Calculated properties

Calculations on a (11-20)-oriented GaAlB2N4 surface (space group P3m1) (film 4.3 angstroms in thickness) with optB88-vdW (remark: doubtful: it includes the strain energy of another functional's geometry) yield a surface energy of 1.42 J/m².
Calculations on a (010)-oriented Ga2GeSiO7 surface (space group Cm) (film 8.1 angstroms in thickness) with DFT-LDA (remark: doubtful: it includes the strain energy of another functional's geometry) yield a surface energy of 1.79 J/m².